Calculated properties

Formula; Symmetry; Theory; Result
Ta3WIr4; #47; DFT-r2SCAN; "states at the Fermi level per eV per atom of its element (Ta 5d) 0.62; states at the Fermi level per eV per atom of its element (W 5d) 0.56; states at the Fermi level per eV per atom of its element (Ir 5d) 0.32"
ErPdGa2; Cmcm; DFT-r2SCAN; "plasma frequency 4.58 eV; rms Fermi velocity 6.38 ×10⁵ m/s; resistivity times mean free path 15.6 ×10⁻¹⁶ Ω m²; lowest plasma frequency 4.47 eV; highest plasma frequency 4.74 eV; resistivity times mean free path along best axis 13.8 ×10⁻¹⁶ Ω m²"